- amorphous InGaZnO4, O atom (bonded to 2 Ga and 1 Zn; 3.16 Å from the defect) at an O vacancy (charge +2; the missing O was bonded to 1 Ga and 2 Zn; nearest metals Zn at 2.6 Å, Zn at 2.8 Å, Zn at 2.9 Å, Ga at 2.9 Å and Ga at 3.5 Å): HSE06 on r²SCAN geometries (remark: such values missed their lab check; a learned potential made the glass) oxygen-17 quadrupolar coupling C_Q 6.03 MHz